Simulation summary

According to r2SCAN-D4//ωB97X-D3(BJ), the gas-phase dissociative ionization e⁻ + Si(OMe)2(OEt) → Si(OMe)(OEt) + OCH3⁺ (rearranged) + 2 e⁻ (remark: not checked against measurements) has a thermochemical threshold at 0 K of 10.33 eV.